Relaxed structures from a DFT study of the reaction C3H8(g) → CH(CH3)2* + H* (dissociative adsorption; CH(CH3)2 goes to the In atom and H to the N atom) at two bonded surface atoms (bare In and bare N) on clean InN(11-20)

They can include metastable forms and reference structures, such as a clean host or a free molecule. Learned potentials proposed many of the starting structures, and made any amorphous part.

A slab (C3H24In40N40), relaxed in r2SCAN+rVV10 with the first 32 atoms held:
107
Lattice="12.2549 0 0 0 11.4112 0 0 0 27.5" pbc="T T F"
H 4.277 2.294 6
H 10.405 2.294 6
H 1.85 5.147 6
H 7.978 5.147 6
H 4.277 8 6
H 10.405 8 6
H 1.85 10.852 6
H 7.978 10.852 6
H 1.5 2.487 6.607
H 7.627 2.487 6.607
H 4.628 5.34 6.607
H 10.755 5.34 6.607
H 1.5 8.193 6.607
H 7.627 8.193 6.607
H 4.628 11.046 6.607
H 10.755 11.046 6.607
In 1.021 0 7.436
In 7.149 0 7.436
N 1.021 2.165 7.436
N 7.149 2.165 7.436
In 5.106 2.853 7.436
In 11.234 2.853 7.436
N 5.106 5.018 7.436
N 11.234 5.018 7.436
In 1.021 5.706 7.436
In 7.149 5.706 7.436
N 1.021 7.87 7.436
N 7.149 7.87 7.436
In 5.106 8.558 7.436
In 11.234 8.558 7.436
N 5.106 10.723 7.436
N 11.234 10.723 7.436
In 4.056 0.036 9.196
In 10.184 0.038 9.195
N 4.112 2.199 9.229
N 10.241 2.2 9.231
In 2.071 2.891 9.195
In 8.2 2.89 9.195
N 2.014 5.054 9.232
N 8.143 5.052 9.23
In 4.055 5.744 9.194
In 10.185 5.743 9.195
N 4.113 7.907 9.231
N 10.239 7.906 9.229
In 2.071 8.596 9.195
In 8.197 8.596 9.195
N 2.014 10.759 9.23
N 8.142 10.759 9.23
In 1.003 0.046 10.977
In 7.128 0.044 10.976
N 1.048 2.214 10.97
N 7.174 2.212 10.968
In 5.125 2.897 10.975
In 11.255 2.9 10.977
N 5.081 5.065 10.966
N 11.21 5.067 10.968
In 7.131 5.75 10.976
In 1.004 5.751 10.983
N 1.046 7.918 10.967
N 7.17 7.916 10.964
In 5.121 8.601 10.984
In 11.252 8.603 10.975
N 5.081 10.769 10.969
N 11.21 10.772 10.967
In 4.065 0.034 12.788
In 10.19 0.042 12.783
N 4.091 2.195 12.756
N 10.224 2.202 12.76
In 2.063 2.893 12.788
In 8.194 2.89 12.785
N 2.036 5.054 12.768
N 8.165 5.05 12.757
In 4.066 5.744 12.782
In 10.195 5.745 12.787
N 4.091 7.905 12.767
N 10.212 7.905 12.753
In 2.059 8.597 12.787
In 8.183 8.595 12.783
N 2.035 10.758 12.76
N 8.163 10.756 12.756
In 0.836 0.174 14.329
In 6.968 0.162 14.33
In 5.297 3.008 14.321
In 11.417 3.028 14.334
In 0.846 5.879 14.349
In 6.971 5.878 14.326
In 11.404 8.737 14.319
In 5.272 8.729 14.357
N 7.2 2.202 14.549
N 5.074 5.045 14.539
N 11.193 5.068 14.55
N 1.048 7.927 14.545
N 7.183 7.918 14.543
N 11.186 10.777 14.549
N 1.065 2.213 14.553
N 5.06 10.773 14.558
H 4.258 6.983 15.84
H 2.76 4.999 16.081
H 2.924 8.025 16.394
C 3.798 7.456 16.721
H 1.429 5.924 16.879
C 2.374 5.387 17.034
H 4.517 8.131 17.193
H 2.148 4.523 17.661
C 3.405 6.317 17.662
H 4.297 5.741 17.921
H 3.009 6.728 18.594

A slab (C3H24In40N40), relaxed in r2SCAN+rVV10 with the first 32 atoms held:
107
Lattice="12.2549 0 0 0 11.4112 0 0 0 27.5" pbc="T T F"
H 4.277 2.294 6
H 10.405 2.294 6
H 1.85 5.147 6
H 7.978 5.147 6
H 4.277 8 6
H 10.405 8 6
H 1.85 10.852 6
H 7.978 10.852 6
H 1.5 2.487 6.607
H 7.627 2.487 6.607
H 4.628 5.34 6.607
H 10.755 5.34 6.607
H 1.5 8.193 6.607
H 7.627 8.193 6.607
H 4.628 11.046 6.607
H 10.755 11.046 6.607
In 1.021 0 7.436
In 7.149 0 7.436
N 1.021 2.165 7.436
N 7.149 2.165 7.436
In 5.106 2.853 7.436
In 11.234 2.853 7.436
N 5.106 5.018 7.436
N 11.234 5.018 7.436
In 1.021 5.706 7.436
In 7.149 5.706 7.436
N 1.021 7.87 7.436
N 7.149 7.87 7.436
In 5.106 8.558 7.436
In 11.234 8.558 7.436
N 5.106 10.723 7.436
N 11.234 10.723 7.436
In 4.057 0.037 9.196
In 10.184 0.038 9.195
N 4.112 2.2 9.23
N 10.24 2.201 9.23
In 2.072 2.89 9.195
In 8.198 2.891 9.195
N 2.015 5.053 9.231
N 8.142 5.053 9.231
In 4.056 5.745 9.195
In 10.183 5.744 9.195
N 4.114 7.907 9.232
N 10.24 7.906 9.229
In 2.072 8.596 9.195
In 8.198 8.596 9.195
N 2.015 10.759 9.23
N 8.143 10.759 9.23
In 1.003 0.045 10.978
In 7.129 0.046 10.977
N 1.046 2.213 10.968
N 7.173 2.213 10.967
In 5.125 2.898 10.976
In 11.253 2.899 10.977
N 5.081 5.065 10.967
N 11.208 5.066 10.968
In 1.001 5.751 10.977
In 7.129 5.751 10.978
N 1.046 7.919 10.967
N 7.172 7.918 10.965
In 5.124 8.602 10.984
In 11.252 8.604 10.976
N 5.082 10.77 10.968
N 11.21 10.772 10.968
In 4.068 0.036 12.788
In 10.191 0.04 12.785
N 4.09 2.197 12.757
N 10.219 2.2 12.759
In 2.063 2.891 12.786
In 8.189 2.892 12.787
N 2.034 5.053 12.761
N 8.159 5.053 12.762
In 4.064 5.745 12.784
In 10.188 5.745 12.786
N 4.094 7.906 12.765
N 10.216 7.905 12.756
In 2.064 8.597 12.784
In 8.184 8.597 12.786
N 2.036 10.757 12.76
N 8.163 10.758 12.758
In 0.841 0.173 14.33
In 6.965 0.167 14.33
In 5.291 3.016 14.327
In 11.413 3.024 14.332
In 0.837 5.876 14.33
In 6.963 5.882 14.333
In 11.41 8.732 14.325
In 5.269 8.727 14.363
N 1.062 2.212 14.548
N 7.194 2.207 14.549
N 5.064 5.054 14.545
N 11.19 5.064 14.548
N 1.058 7.918 14.546
N 7.185 7.921 14.542
N 11.193 10.771 14.547
N 5.061 10.775 14.556
H 4.223 7.149 15.869
H 4.192 8.673 16.828
C 4.195 7.575 16.89
H 2.028 7.489 16.951
H 6.35 7.454 17.175
H 2.842 6.02 17.532
C 2.884 7.113 17.515
C 5.429 7.094 17.64
H 5.457 6.002 17.654
H 2.806 7.464 18.546
H 5.411 7.445 18.674

A slab (C3H24In40N40), relaxed in r2SCAN+rVV10 with the first 32 atoms held:
107
Lattice="12.2549 0 0 0 11.4112 0 0 0 27.5" pbc="T T F"
H 4.277 2.294 6
H 10.405 2.294 6
H 1.85 5.147 6
H 7.978 5.147 6
H 4.277 8 6
H 10.405 8 6
H 1.85 10.852 6
H 7.978 10.852 6
H 1.5 2.487 6.607
H 7.627 2.487 6.607
H 4.628 5.34 6.607
H 10.755 5.34 6.607
H 1.5 8.193 6.607
H 7.627 8.193 6.607
H 4.628 11.046 6.607
H 10.755 11.046 6.607
In 1.021 0 7.436
In 7.149 0 7.436
N 1.021 2.165 7.436
N 7.149 2.165 7.436
In 5.106 2.853 7.436
In 11.234 2.853 7.436
N 5.106 5.018 7.436
N 11.234 5.018 7.436
In 1.021 5.706 7.436
In 7.149 5.706 7.436
N 1.021 7.87 7.436
N 7.149 7.87 7.436
In 5.106 8.558 7.436
In 11.234 8.558 7.436
N 5.106 10.723 7.436
N 11.234 10.723 7.436
In 4.055 0.038 9.195
In 10.183 0.037 9.195
N 4.112 2.201 9.23
N 10.239 2.2 9.229
In 2.071 2.892 9.195
In 8.198 2.891 9.196
N 2.014 5.055 9.232
N 8.144 5.054 9.229
In 4.055 5.744 9.193
In 10.186 5.743 9.196
N 4.113 7.907 9.23
N 10.241 7.906 9.23
In 2.071 8.595 9.196
In 8.199 8.596 9.195
N 2.014 10.758 9.23
N 8.141 10.759 9.231
In 1.002 0.045 10.977
In 7.128 0.047 10.978
N 1.045 2.212 10.966
N 7.171 2.214 10.967
In 5.123 2.898 10.979
In 11.251 2.897 10.976
N 5.084 5.066 10.962
N 11.212 5.064 10.966
In 1.005 5.749 10.985
In 7.132 5.752 10.975
N 1.047 7.917 10.969
N 7.174 7.92 10.968
In 5.126 8.607 10.977
In 11.254 8.603 10.977
N 5.08 10.774 10.969
N 11.209 10.771 10.968
In 4.064 0.04 12.789
In 10.19 0.035 12.787
N 4.09 2.201 12.763
N 10.211 2.196 12.755
In 2.06 2.891 12.784
In 8.184 2.893 12.787
N 2.04 5.052 12.766
N 8.171 5.053 12.753
In 4.069 5.748 12.777
In 10.201 5.744 12.787
N 4.093 7.908 12.759
N 10.221 7.904 12.758
In 2.061 8.592 12.79
In 8.193 8.602 12.784
N 2.036 10.753 12.759
N 8.159 10.762 12.762
In 0.833 0.16 14.327
In 6.966 0.178 14.337
In 5.282 3.029 14.34
In 11.403 3.024 14.323
In 6.98 5.886 14.321
In 5.29 8.732 14.331
In 11.419 8.718 14.333
In 0.862 5.866 14.362
N 1.045 2.199 14.534
N 5.08 5.076 14.532
N 11.201 5.064 14.546
N 7.196 7.924 14.549
N 11.187 10.758 14.548
N 7.186 2.218 14.554
N 1.07 7.912 14.559
N 5.064 10.771 14.551
H 3.352 2.732 16.005
H 3.016 5.189 16.128
H 1.466 4.273 16.316
C 2.436 4.512 16.77
C 3.219 3.223 16.984
H 5.148 4.196 17.137
H 2.613 2.509 17.549
C 4.553 3.457 17.68
H 2.244 5.028 17.714
H 5.135 2.535 17.76
H 4.398 3.84 18.691

A slab (C3H24In40N40), relaxed in r2SCAN+rVV10 with the first 32 atoms held:
107
Lattice="12.2549 0 0 0 11.4112 0 0 0 27.5" pbc="T T F"
H 4.277 2.294 6
H 10.405 2.294 6
H 1.85 5.147 6
H 7.978 5.147 6
H 4.277 8 6
H 10.405 8 6
H 1.85 10.852 6
H 7.978 10.852 6
H 1.5 2.487 6.607
H 7.627 2.487 6.607
H 4.628 5.34 6.607
H 10.755 5.34 6.607
H 1.5 8.193 6.607
H 7.627 8.193 6.607
H 4.628 11.046 6.607
H 10.755 11.046 6.607
In 1.021 0 7.436
In 7.149 0 7.436
N 1.021 2.165 7.436
N 7.149 2.165 7.436
In 5.106 2.853 7.436
In 11.234 2.853 7.436
N 5.106 5.018 7.436
N 11.234 5.018 7.436
In 1.021 5.706 7.436
In 7.149 5.706 7.436
N 1.021 7.87 7.436
N 7.149 7.87 7.436
In 5.106 8.558 7.436
In 11.234 8.558 7.436
N 5.106 10.723 7.436
N 11.234 10.723 7.436
In 4.055 0.038 9.191
In 10.182 0.038 9.193
N 4.11 2.201 9.229
N 10.239 2.201 9.229
In 2.07 2.894 9.194
In 8.198 2.899 9.196
N 2.018 5.056 9.232
N 8.128 5.06 9.245
In 4.062 5.744 9.197
In 10.173 5.74 9.193
N 4.11 7.905 9.229
N 10.24 7.903 9.228
In 2.068 8.595 9.196
In 8.199 8.593 9.192
N 2.015 10.759 9.23
N 8.144 10.757 9.226
In 0.999 0.047 10.974
In 7.139 0.04 10.976
N 1.047 2.216 10.968
N 7.18 2.208 10.971
In 5.137 2.891 10.965
In 11.251 2.897 10.976
N 5.09 5.057 10.975
N 11.207 5.063 10.964
In 0.998 5.752 10.977
In 7.139 5.757 11.03
N 1.039 7.919 10.966
N 7.167 7.92 10.952
In 5.128 8.612 10.969
In 11.243 8.6 10.979
N 5.084 10.779 10.962
N 11.211 10.768 10.962
In 4.08 5.776 12.738
N 4.076 7.917 12.748
N 8.176 10.731 12.743
In 4.065 0.034 12.779
In 10.193 0.03 12.78
N 4.091 2.208 12.753
N 10.223 2.191 12.76
In 2.059 2.901 12.782
In 8.202 2.911 12.783
N 2.053 5.062 12.762
N 8.123 5.062 12.805
In 10.164 5.729 12.775
N 10.216 7.893 12.76
In 2.051 8.607 12.782
In 8.17 8.557 12.79
N 2.034 10.766 12.756
In 6.985 0.125 14.314
In 0.842 0.174 14.333
In 5.312 2.941 14.316
In 11.417 3.016 14.331
In 0.819 5.887 14.307
In 5.312 8.72 14.305
In 11.399 8.728 14.333
N 7.206 2.171 14.535
N 5.147 5.044 14.479
N 11.19 5.054 14.527
N 1.055 7.921 14.547
N 7.163 7.876 14.511
N 5.063 10.766 14.536
N 11.195 10.77 14.545
N 1.073 2.215 14.551
In 7.294 5.78 14.728
H 4.64 5.307 15.326
H 8.687 4.125 16.345
C 8.101 5.009 16.616
H 9.868 6.271 16.607
H 6.359 3.792 17.123
C 9.008 6.057 17.249
H 8.475 6.995 17.433
C 6.973 4.591 17.551
H 6.315 5.431 17.796
H 9.399 5.706 18.214
H 7.37 4.212 18.502

A slab (C3H24In40N40), relaxed in r2SCAN+rVV10 with the first 32 atoms held:
107
Lattice="12.2549 0 0 0 11.4112 0 0 0 27.5" pbc="T T F"
H 4.277 2.294 6
H 10.405 2.294 6
H 1.85 5.147 6
H 7.978 5.147 6
H 4.277 8 6
H 10.405 8 6
H 1.85 10.852 6
H 7.978 10.852 6
H 1.5 2.487 6.607
H 7.627 2.487 6.607
H 4.628 5.34 6.607
H 10.755 5.34 6.607
H 1.5 8.193 6.607
H 7.627 8.193 6.607
H 4.628 11.046 6.607
H 10.755 11.046 6.607
In 1.021 0 7.436
In 7.149 0 7.436
N 1.021 2.165 7.436
N 7.149 2.165 7.436
In 5.106 2.853 7.436
In 11.234 2.853 7.436
N 5.106 5.018 7.436
N 11.234 5.018 7.436
In 1.021 5.706 7.436
In 7.149 5.706 7.436
N 1.021 7.87 7.436
N 7.149 7.87 7.436
In 5.106 8.558 7.436
In 11.234 8.558 7.436
N 5.106 10.723 7.436
N 11.234 10.723 7.436
In 4.056 0.037 9.196
In 10.184 0.038 9.195
N 4.113 2.2 9.23
N 10.241 2.201 9.231
In 2.071 2.891 9.196
In 8.2 2.89 9.195
N 2.014 5.054 9.23
N 8.144 5.053 9.228
In 4.055 5.744 9.193
In 10.185 5.744 9.196
N 4.112 7.907 9.231
N 10.239 7.907 9.229
In 2.07 8.597 9.194
In 8.197 8.596 9.196
N 2.014 10.76 9.231
N 8.142 10.759 9.231
In 1.002 0.047 10.978
In 7.129 0.045 10.978
N 1.048 2.215 10.97
N 7.175 2.213 10.969
In 5.126 2.897 10.976
In 11.255 2.901 10.978
N 5.084 5.064 10.963
N 11.211 5.067 10.967
In 7.133 5.749 10.975
In 1.005 5.751 10.982
N 1.044 7.919 10.964
N 7.17 7.917 10.968
In 5.123 8.602 10.981
In 11.251 8.604 10.977
N 5.081 10.77 10.969
N 11.209 10.772 10.968
In 4.064 0.035 12.787
In 10.192 0.043 12.785
N 4.092 2.195 12.757
N 10.226 2.203 12.763
In 2.064 2.896 12.789
In 8.195 2.89 12.787
N 8.172 5.05 12.754
N 2.035 5.056 12.762
In 4.067 5.742 12.777
In 10.203 5.745 12.79
N 4.087 7.903 12.764
N 10.213 7.906 12.757
In 2.055 8.599 12.783
In 8.185 8.597 12.786
N 2.035 10.761 12.76
N 8.163 10.757 12.759
In 0.841 0.174 14.334
In 6.968 0.162 14.335
In 5.295 3.011 14.324
In 11.42 3.028 14.337
In 6.981 5.876 14.322
In 5.276 8.721 14.345
In 11.408 8.74 14.323
In 0.853 5.88 14.356
N 7.197 2.202 14.549
N 5.084 5.052 14.528
N 1.051 7.93 14.54
N 11.188 10.78 14.55
N 1.07 2.214 14.558
N 11.2 5.067 14.55
N 7.185 7.916 14.551
N 5.062 10.764 14.553
H 2.801 5.291 15.636
H 2.926 7.654 16.41
C 2.612 5.532 16.697
H 4.403 6.716 16.783
H 1.532 5.664 16.868
C 3.338 6.834 17.006
H 2.579 3.422 17.196
H 4.171 4.192 17.335
C 3.099 4.333 17.497
H 3.237 7.1 18.061
H 2.937 4.484 18.566

A slab (C3H24In40N40), relaxed in r2SCAN+rVV10 with the first 32 atoms held:
107
Lattice="12.2549 0 0 0 11.4112 0 0 0 27.5" pbc="T T F"
H 4.277 2.294 6
H 10.405 2.294 6
H 1.85 5.147 6
H 7.978 5.147 6
H 4.277 8 6
H 10.405 8 6
H 1.85 10.852 6
H 7.978 10.852 6
H 1.5 2.487 6.607
H 7.627 2.487 6.607
H 4.628 5.34 6.607
H 10.755 5.34 6.607
H 1.5 8.193 6.607
H 7.627 8.193 6.607
H 4.628 11.046 6.607
H 10.755 11.046 6.607
In 1.021 0 7.436
In 7.149 0 7.436
N 1.021 2.165 7.436
N 7.149 2.165 7.436
In 5.106 2.853 7.436
In 11.234 2.853 7.436
N 5.106 5.018 7.436
N 11.234 5.018 7.436
In 1.021 5.706 7.436
In 7.149 5.706 7.436
N 1.021 7.87 7.436
N 7.149 7.87 7.436
In 5.106 8.558 7.436
In 11.234 8.558 7.436
N 5.106 10.723 7.436
N 11.234 10.723 7.436
In 4.057 0.036 9.196
In 10.184 0.038 9.195
N 4.112 2.2 9.229
N 10.24 2.201 9.23
In 2.071 2.89 9.195
In 8.199 2.89 9.195
N 2.014 5.053 9.23
N 8.142 5.053 9.231
In 4.056 5.745 9.194
In 10.183 5.744 9.195
N 4.114 7.907 9.231
N 10.24 7.906 9.229
In 2.072 8.596 9.195
In 8.198 8.596 9.195
N 2.015 10.759 9.23
N 8.143 10.759 9.23
In 1.003 0.046 10.978
In 7.13 0.045 10.977
N 1.046 2.213 10.968
N 7.174 2.213 10.968
In 5.125 2.898 10.976
In 11.253 2.899 10.977
N 5.081 5.065 10.966
N 11.208 5.066 10.969
In 1.001 5.751 10.977
In 7.13 5.751 10.978
N 1.045 7.918 10.966
N 7.173 7.918 10.965
In 5.125 8.602 10.983
In 11.252 8.604 10.976
N 5.082 10.77 10.968
N 11.209 10.772 10.968
In 4.068 0.035 12.788
In 10.191 0.04 12.785
N 4.09 2.196 12.756
N 10.22 2.201 12.76
In 2.063 2.891 12.786
In 8.19 2.892 12.787
N 2.035 5.052 12.761
N 8.16 5.053 12.763
In 4.065 5.745 12.782
In 10.189 5.745 12.787
N 4.094 7.905 12.763
N 10.216 7.905 12.757
In 2.064 8.597 12.783
In 8.184 8.597 12.787
N 2.036 10.758 12.76
N 8.163 10.758 12.758
In 0.841 0.172 14.331
In 6.965 0.167 14.33
In 5.29 3.015 14.326
In 11.414 3.025 14.333
In 0.839 5.877 14.331
In 6.963 5.881 14.334
In 11.411 8.732 14.325
In 5.269 8.728 14.361
N 1.063 2.212 14.549
N 7.193 2.207 14.549
N 5.063 5.052 14.542
N 11.192 5.065 14.55
N 1.059 7.919 14.545
N 7.185 7.921 14.543
N 11.193 10.771 14.548
N 5.061 10.775 14.557
H 4.205 7.19 15.838
H 2.004 7.376 16.943
C 4.167 7.517 16.895
H 4.138 8.614 16.93
H 6.323 7.415 17.175
H 2.853 5.87 17.359
H 5.46 5.907 17.511
C 2.868 6.959 17.462
C 5.409 6.995 17.601
H 2.782 7.193 18.526
H 5.384 7.247 18.663

A slab (C3H24In40N40), relaxed in r2SCAN+rVV10 with the first 32 atoms held:
107
Lattice="12.2549 0 0 0 11.4112 0 0 0 27.5" pbc="T T F"
H 4.277 2.294 6
H 10.405 2.294 6
H 1.85 5.147 6
H 7.978 5.147 6
H 4.277 8 6
H 10.405 8 6
H 1.85 10.852 6
H 7.978 10.852 6
H 1.5 2.487 6.607
H 7.627 2.487 6.607
H 4.628 5.34 6.607
H 10.755 5.34 6.607
H 1.5 8.193 6.607
H 7.627 8.193 6.607
H 4.628 11.046 6.607
H 10.755 11.046 6.607
In 1.021 0 7.436
In 7.149 0 7.436
N 1.021 2.165 7.436
N 7.149 2.165 7.436
In 5.106 2.853 7.436
In 11.234 2.853 7.436
N 5.106 5.018 7.436
N 11.234 5.018 7.436
In 1.021 5.706 7.436
In 7.149 5.706 7.436
N 1.021 7.87 7.436
N 7.149 7.87 7.436
In 5.106 8.558 7.436
In 11.234 8.558 7.436
N 5.106 10.723 7.436
N 11.234 10.723 7.436
In 4.055 0.038 9.195
In 10.183 0.037 9.195
N 4.112 2.201 9.23
N 10.239 2.2 9.229
In 2.071 2.892 9.194
In 8.198 2.891 9.196
N 2.014 5.055 9.232
N 8.144 5.054 9.229
In 4.056 5.744 9.193
In 10.186 5.743 9.196
N 4.113 7.907 9.23
N 10.241 7.906 9.23
In 2.071 8.595 9.196
In 8.199 8.596 9.195
N 2.014 10.758 9.23
N 8.141 10.759 9.231
In 1.002 0.044 10.977
In 7.128 0.047 10.978
N 1.045 2.212 10.966
N 7.171 2.214 10.967
In 5.123 2.898 10.979
In 11.251 2.896 10.976
N 5.084 5.066 10.962
N 11.212 5.063 10.967
In 1.005 5.749 10.985
In 7.132 5.752 10.975
N 1.047 7.916 10.969
N 7.174 7.92 10.968
In 5.126 8.607 10.977
In 11.254 8.603 10.977
N 5.08 10.774 10.969
N 11.209 10.771 10.968
In 4.063 0.04 12.789
In 10.19 0.035 12.787
N 4.09 2.201 12.763
N 10.211 2.195 12.754
In 2.06 2.891 12.783
In 8.184 2.892 12.787
N 2.04 5.051 12.766
N 8.171 5.053 12.754
In 4.07 5.748 12.777
In 10.201 5.744 12.787
N 4.094 7.908 12.759
N 10.221 7.904 12.758
In 2.062 8.592 12.79
In 8.193 8.602 12.785
N 2.036 10.753 12.758
N 8.158 10.762 12.763
In 0.833 0.16 14.326
In 6.965 0.178 14.338
In 5.282 3.029 14.339
In 11.403 3.023 14.323
In 6.981 5.886 14.321
In 5.29 8.732 14.33
In 11.419 8.718 14.334
In 0.863 5.865 14.362
N 1.044 2.198 14.533
N 5.08 5.077 14.533
N 11.202 5.063 14.547
N 7.196 7.925 14.549
N 11.187 10.757 14.548
N 7.186 2.218 14.555
N 1.07 7.911 14.559
N 5.064 10.771 14.551
H 3.364 2.704 15.986
H 3.041 5.164 16.136
H 1.487 4.254 16.308
C 2.457 4.483 16.769
C 3.231 3.187 16.97
H 5.165 4.148 17.142
H 2.62 2.469 17.525
H 5.142 2.478 17.738
C 4.565 3.403 17.672
H 2.264 4.989 17.719
H 4.41 3.771 18.688

A slab (C3H24In40N40), relaxed in r2SCAN+rVV10 with the first 32 atoms held:
107
Lattice="12.2549 0 0 0 11.4112 0 0 0 27.5" pbc="T T F"
H 4.277 2.294 6
H 10.405 2.294 6
H 1.85 5.147 6
H 7.978 5.147 6
H 4.277 8 6
H 10.405 8 6
H 1.85 10.852 6
H 7.978 10.852 6
H 1.5 2.487 6.607
H 7.627 2.487 6.607
H 4.628 5.34 6.607
H 10.755 5.34 6.607
H 1.5 8.193 6.607
H 7.627 8.193 6.607
H 4.628 11.046 6.607
H 10.755 11.046 6.607
In 1.021 0 7.436
In 7.149 0 7.436
N 1.021 2.165 7.436
N 7.149 2.165 7.436
In 5.106 2.853 7.436
In 11.234 2.853 7.436
N 5.106 5.018 7.436
N 11.234 5.018 7.436
In 1.021 5.706 7.436
In 7.149 5.706 7.436
N 1.021 7.87 7.436
N 7.149 7.87 7.436
In 5.106 8.558 7.436
In 11.234 8.558 7.436
N 5.106 10.723 7.436
N 11.234 10.723 7.436
In 4.054 0.038 9.19
In 10.181 0.038 9.192
N 4.109 2.201 9.227
N 10.237 2.201 9.229
In 2.069 2.895 9.193
In 8.197 2.901 9.196
N 2.019 5.057 9.231
In 4.064 5.744 9.196
In 10.171 5.741 9.192
N 4.111 7.905 9.229
N 10.24 7.904 9.227
In 2.069 8.595 9.195
In 8.198 8.591 9.194
N 2.015 10.759 9.23
N 8.143 10.756 9.226
N 8.125 5.062 9.252
In 0.997 0.049 10.971
In 7.14 0.04 10.976
N 1.042 2.217 10.965
N 7.181 2.209 10.971
In 5.136 2.889 10.963
In 11.246 2.897 10.978
N 5.095 5.054 10.971
N 11.202 5.063 10.963
In 0.993 5.753 10.972
In 7.143 5.755 11.045
N 1.038 7.92 10.965
N 7.171 7.917 10.956
In 5.133 8.612 10.967
In 11.243 8.603 10.977
N 5.085 10.779 10.96
N 11.208 10.771 10.963
N 4.082 2.202 12.745
In 4.078 5.779 12.725
N 4.079 7.919 12.743
N 8.175 10.729 12.746
In 4.064 0.029 12.777
In 10.191 0.031 12.783
N 10.222 2.193 12.766
In 2.054 2.901 12.778
In 8.199 2.909 12.786
N 2.055 5.061 12.75
N 8.124 5.062 12.836
In 10.165 5.734 12.775
N 10.218 7.897 12.758
In 2.055 8.612 12.777
In 8.171 8.554 12.797
N 2.03 10.77 12.754
In 6.976 0.121 14.311
In 0.84 0.178 14.333
In 5.295 2.942 14.308
In 11.414 3.025 14.336
In 0.834 5.897 14.295
In 5.317 8.708 14.306
In 11.408 8.729 14.328
N 7.186 2.167 14.525
N 5.132 5.044 14.463
N 11.207 5.069 14.516
N 1.067 7.93 14.547
N 7.167 7.86 14.515
N 5.059 10.754 14.534
N 11.196 10.77 14.546
N 1.07 2.22 14.55
In 7.285 5.761 14.763
H 4.618 5.301 15.307
H 8.672 3.137 16.363
H 9.862 4.456 16.491
C 7.804 5.073 16.796
C 8.932 4.056 16.9
H 6.187 3.64 17.046
H 8.12 6.009 17.271
C 6.548 4.571 17.499
H 5.73 5.297 17.487
H 9.11 3.785 17.95
H 6.758 4.338 18.551

A slab (C3H24In40N40), relaxed in r2SCAN+rVV10 with the first 32 atoms held:
107
Lattice="12.2549 0 0 0 11.4112 0 0 0 27.5" pbc="T T F"
H 4.277 2.294 6
H 10.405 2.294 6
H 1.85 5.147 6
H 7.978 5.147 6
H 4.277 8 6
H 10.405 8 6
H 1.85 10.852 6
H 7.978 10.852 6
H 1.5 2.487 6.607
H 7.627 2.487 6.607
H 4.628 5.34 6.607
H 10.755 5.34 6.607
H 1.5 8.193 6.607
H 7.627 8.193 6.607
H 4.628 11.046 6.607
H 10.755 11.046 6.607
In 1.021 0 7.436
In 7.149 0 7.436
N 1.021 2.165 7.436
N 7.149 2.165 7.436
In 5.106 2.853 7.436
In 11.234 2.853 7.436
N 5.106 5.018 7.436
N 11.234 5.018 7.436
In 1.021 5.706 7.436
In 7.149 5.706 7.436
N 1.021 7.87 7.436
N 7.149 7.87 7.436
In 5.106 8.558 7.436
In 11.234 8.558 7.436
N 5.106 10.723 7.436
N 11.234 10.723 7.436
In 4.055 0.038 9.191
In 10.181 0.039 9.192
N 4.109 2.201 9.227
N 10.237 2.201 9.23
In 2.069 2.895 9.194
In 8.197 2.9 9.195
N 2.02 5.057 9.231
In 4.064 5.743 9.197
In 10.172 5.741 9.192
N 4.111 7.905 9.229
N 10.24 7.904 9.227
In 2.069 8.595 9.195
In 8.199 8.591 9.193
N 2.015 10.759 9.23
N 8.143 10.756 9.225
N 8.126 5.062 9.25
In 0.998 0.049 10.972
In 7.139 0.04 10.975
N 1.043 2.217 10.965
N 7.18 2.208 10.97
In 5.135 2.888 10.964
In 11.247 2.897 10.979
N 5.094 5.054 10.974
N 11.205 5.063 10.961
In 0.996 5.753 10.973
In 7.142 5.755 11.042
N 1.039 7.92 10.965
N 7.169 7.917 10.953
In 5.131 8.611 10.968
In 11.244 8.603 10.976
N 5.084 10.778 10.961
N 11.209 10.772 10.963
N 4.082 2.203 12.748
In 4.079 5.776 12.732
N 4.078 7.917 12.744
N 8.176 10.729 12.742
In 4.064 0.029 12.779
In 10.192 0.032 12.782
N 10.222 2.194 12.767
In 2.052 2.901 12.781
In 8.199 2.908 12.782
N 2.054 5.061 12.753
N 8.127 5.06 12.827
In 10.168 5.734 12.771
N 10.218 7.897 12.756
In 2.054 8.611 12.779
In 8.172 8.555 12.792
N 2.03 10.77 12.756
In 6.977 0.115 14.309
In 0.838 0.179 14.333
In 5.298 2.941 14.312
In 11.409 3.028 14.341
In 0.831 5.897 14.297
In 5.318 8.705 14.305
In 11.405 8.728 14.329
N 7.186 2.162 14.52
N 5.139 5.043 14.472
N 11.203 5.072 14.518
N 1.065 7.93 14.548
N 7.17 7.861 14.51
N 5.059 10.751 14.535
N 11.194 10.769 14.546
N 1.065 2.22 14.552
In 7.3 5.763 14.754
H 4.632 5.313 15.317
H 8.704 3.136 16.256
H 9.875 4.443 16.572
C 7.811 5.048 16.775
C 8.919 4.01 16.878
H 6.867 4.586 17.096
H 9.023 6.756 17.349
H 7.306 7.007 17.625
C 8.1 6.258 17.66
H 9.027 3.664 17.915
H 8.233 5.954 18.706
